First-principles data

iridium interstitial in amorphous GeSe, defect charge 0, ensemble average over cells by HSE06 on r2SCAN geometries (remark: not checked against measurements; a learned potential made the glass; charge or spin leaves the guest in some cells; an electronic state is unsure; a saddle is unconfirmed; a lower path may be missing) -> barrier to migrate 10 Å from its lowest site 2.73 eV